First-principles data

* β-Si3N4(0001) with 6.0 NH2 and 6.0 NH per nm², Br atom (no bond to the surface; accepting 4 H bonds from N) of reacted HBr (split into Br (with no bond to the surface) and H (on N)), coverage 0.67 per nm²: r2SCAN+rVV10 (remark: other products may be lower) minimum H···A hydrogen-bond distance with this atom as acceptor A and N as donor 2.08 angstrom, z − z(top heavy atom of the adsorbate-free surface) 2.0 angstrom